Within a fit to the RPA's screening (on r2SCAN's bands), CdZn3Se4 [P-43m] is found to have a screening parameter μ of 1.20 Å⁻¹. CdS<sub>3</sub>Zn<sub>2</sub> [No. 36] was studied in a fit to the RPA's screening (on r2SCAN's bands), where its screening parameter μ equals 1.26 Å⁻¹. CdTe<sub>5</sub>Zn<sub>4</sub> [No. 82] was studied in a fit to the RPA's screening (on r2SCAN's bands), where its screening parameter μ equals 1.16 Å⁻¹. 10H-zinc sulphide was studied in a fit to the RPA's screening (on r2SCAN's bands), where its screening parameter μ equals 1.28 Å⁻¹. Ag<sub>3</sub>As<sub>2</sub>K<sub>3</sub> [No. 166] was studied in a fit to the RPA's screening (on r2SCAN's bands), where its screening parameter μ equals 1.16 Å⁻¹. Si<sub>2</sub>ON<sub>2</sub> (disilicon dinitride oxide) [No. 36] was studied in a fit to the RPA's screening (on r2SCAN's bands), where its screening parameter μ equals 1.39 Å⁻¹. Cd<sub>3</sub>PbTe<sub>12</sub>Zn<sub>8</sub> [No. 1] was studied in a fit to the RPA's screening (on r2SCAN's bands), where its screening parameter μ equals 1.15 Å⁻¹. Within a fit to the RPA's screening (on r2SCAN's bands), CdAs2 [I4122] is found to have a screening parameter μ of 1.21 Å⁻¹.